Computed values

Q: What does PBE give for HfZrSn2Se8 [C2, monoclinic] (-2% biaxial strain in the (010) plane)?
A: The calculated min. direct gap is 0.827 eV.